According to ωB97X-D3(BJ), the gas-phase protolysis W((CH3)3CN)2(N(CH3)2)2 + HI → W((CH3)3CN)2(N(CH3)2)I + HN(CH3)2 has a W-I bond length in the first product (bond formed by the reaction) of 2.64 Å, a Mayer bond order between the newly bonded W and I atoms in the first product of 0.97, a q_W (Hirshfeld, product 1) of 0.55 e, a r(H–N) for the bond formed in the second product of 1.01 Å and a H–N Mayer bond order in the second product (new bond) of 0.98.